gas-phase reaction HfCp2Cl2 + C6H5OH → Hf(OC6H5)Cp2Cl + HCl, second reactant: a molecular model of a phenolic hydroxyl; surface modeled: an oxidised carbon mask, or a resist; ωB97X-D3(BJ); Δ‡S at 298 K and 1 bar (singlet PES, referenced to separated reactants) -203.2 J/(mol K); zero-point energy of the singlet transition state relative to the separated reactants -0.6 kJ/mol
gas-phase reaction MoH2Cp2 + HOSiH2OSiH2OH → MoH(OSiH2OSiH2OH)Cp2 + H2, second reactant: a molecular model of a pair of neighbouring silanols; surface modeled: silica; ωB97X-D3(BJ); Δ‡S at 298 K and 1 bar (singlet PES, referenced to separated reactants) -186.0 J/(mol K); zero-point energy of the singlet transition state relative to the separated reactants -6.1 kJ/mol